Computed values

[TM] Br1 In4 S5, two-dimensional crystal, far configuration (remark: doubtful: it includes the strain energy of another functional's geometry): E(pair) − E(isolated defects) = 0.109 eV
[HSE06] Na2Ba2UO2S4 [P-1]: calculated largest spacing between adjacent energy levels near the Fermi level = 2.626 eV, calculated energy gap between occupied and unoccupied states = 2.626 eV